DFT results

When Li2GeSTe2 in P3m1, #156 is calculated with PET-OMat-S (machine-learned potential), the lowest optical phonon frequency at Γ (imaginary shown as negative) is 42.77 cm-1.
When TiIrRuSn in I-4m2 is calculated with LDA, the volume per atom is 15 Å³/atom.
We ran optB88-vdW on Y2CoPtC in P4/mmm, #123 and found that its calculated E_g is 0.0 eV.
When OsSi4As4 in P1, #1 is calculated with r²SCAN, the formation enthalpy is -0.2 eV atom⁻¹.
When KLiGa2S4 in I-4, #82 is calculated with GAM, the calculated minimum vertical band gap is 2.852 eV.
We ran TM on LuMn2Si2 in I4/mmm, #139 and found that its volume per atom is 15 Å³/atom.
When LiTaPtCd in F-43m, #216 is calculated with rSCAN, the formation enthalpy is -0.3 eV atom⁻¹.
When Li2RaGeSe4 in I-42m, #121 ((001) plane strained biaxially by +0.8%) is calculated with r2SCAN+D3(BJ)-ATM, the energy relative to the unstrained structure is 0.719 meV/atom and the half-trace of the in-plane stress tensor (compression negative) is 0.543 GPa.
When Be2PbS3 in P-3m1, #164 is calculated with PET-MAD-S 1.6 (machine-learned potential), the elastic stiffness constant C44 is 34.29 GPa, the polycrystalline Poisson's ratio ν (Hill average) is 0.351, the longitudinal wave velocity of the polycrystalline aggregate is 4.933 km/s, the S-wave velocity of the polycrystalline material is 2.364 km/s and the Debye temperature from elastic constants is 311.8 K.
When Zn3Se2Te in P3m1 is calculated with Stillinger-Weber (force field), the elastic stiffness constant C44 is 25.52 GPa, the polycrystalline Poisson's ratio ν (Hill average) is 0.316, the longitudinal wave velocity of the polycrystalline aggregate is 4.731 km/s, the S-wave velocity of the polycrystalline material is 2.452 km/s and the Debye temperature from elastic constants is 280.4 K.
We ran r²SCAN on rhombohedral BaBiO3 in R-3, #148 (uniaxial strain ε = -1.6% along [0001]) and found that its lowest optical phonon frequency at Γ (imaginary shown as negative) is 32.27 cm-1.
When NaBaAlH6 in F-43m, #216 is calculated with r²SCAN, the static dielectric constant ε_0 is 14.
When MoPt3 in I4/mmm, #139 is calculated with r²SCAN, the cell length a is 3.880 Å, the length of lattice vector c is 8.057 Å, the density is 18.65 g/cc and the average nearest-neighbor distance ⟨d_NN⟩ is 2.744 Å.
When BaSrAg4Ge2Si2 in Amm2, #38 is calculated with HSE12s, the mean density of states in a window of roughly ±0.4 eV centred on E_F is 0.297 states/eV per atom and the mixing enthalpy with respect to I4mm SrAg2GeSi and I4mm BaAg2GeSi is 4.744 meV/atom.
When CaAg2SeTe in P3m1, #156 is calculated with r²SCAN (remark: without LO-TO splitting), the highest-frequency Γ mode without LO–TO splitting is 183 cm-1.
When CrAg5 in Cmmm, #65 is calculated with PET-OMat-S (machine-learned potential), the lowest optical phonon frequency at Γ (imaginary shown as negative) is 88.04 cm-1.